With MACE-MPA-0 (machine-learned potential), we obtain for NaAgN2O6 in R-3, #148 a transverse acoustic velocity vT in polycrystalline form of 1.772 km s⁻¹ and a Debye temperature ΘD from the average sound velocity of 247.4 K.